First-principles data

Ba₂Au₄GaGe₃ (P-4m2), neutral Ba vacancy defect (Vac_{Ba}), 30-atom cell / DFT-PBEsol (remark: doubtful: the average over energy may be far from the value at the Fermi level itself, and can even change the other way) / density of states within about 0.4 eV of the Fermi level 0.491 states/eV per atom